## orthorhombic CaS3 (Aea2), (001) in-plane biaxial strain of -1.5%
GAM results
calculated VBM–CBM gap: 1.5 eV

## rhombohedral MgLaPtAu (R3m)
vdW-DF-cx results
volume: 22 Å3/atom